At the DFT-LDA level, a neutral Cu vacancy in La2Cu2Ag (Cmmm) shows a change in net magnetic moment per vacancy of 0.00 μ_B.

According to r2SCAN+rVV10, the Ti₆Ge₅ (010) surface (Ibam, no. 72) has a work function of 4.51 eV.

At the OFR2 level, L12 Pd₃Au shows an enthalpy of formation of -0.05 eV/atom.

At the DFT (r2SCAN) level, the (100) surface of CaNiGa4 (Cmcm) (no spin) shows a surface formation energy of 1.06 J/m².

According to DFT (r2SCAN), TiSnO₃ (I4/m, no. 87) has a total magnetic moment per atom of 0.00 μB/atom.

According to DFT (r2SCAN), the HfZrIr (100) surface (Fmmm, no. 69) has a work function of 3.40 eV.

At the DFT (r2SCAN) level, Hf₅Al₃N (P6₃/mcm, no. 193) shows an enthalpy of formation of -0.74 eV/atom.

At the r2SCAN+rVV10 level, the Hg₃Cd₈FeTe₁₂ (101̄) surface (P1, no. 1) shows a surface formation energy of 0.34 J/m².

At the r2SCAN+rVV10 level, a neutral Ag monovacancy (V_{Ag}) in Ag₂HgGeTe₄ (I4̄2m, no. 121) (Ag-rich chemical potentials) shows a defect formation enthalpy ΔH_f of 0.30 eV.

According to r2SCAN+rVV10, BiCuOS (P4/nmm) has a total magnetic moment per atom of 0.00 μB/atom.

According to hybrid DFT (HSE06), LaAsO4 (I41/a) has a calculated energy gap of 6.35 eV.

According to r2SCAN+rVV10, NiGa₁₅Bi₈P₈ (C2, no. 5) has an average volume per atom of 24.7 Å^3/atom.

According to DFT (r2SCAN), Heusler Pd₂MnAl (Fm3̄m, no. 225) has a bulk modulus K of 155 GPa.

According to DFT (PBEsol), Au₂TiAl (Fm3̄m, no. 225) has a bulk modulus K of 158 GPa.

According to the study of a defect (r2SCAN+rVV10, against HSE06's band edges), a Mo dopant on an As site (Mo_{As}) in (NO₂)AsF₆ (C2/m, no. 12) has a defect formation energy at mid-gap under the most favorable growth conditions of 1.63 eV.

At the the RPA on formation and cohesion (on r2SCAN's orbitals) level, Ca₂Rh₁₂Sn₇ (P6̄, no. 174) shows a RPA cohesive energy of 4.95 eV/atom.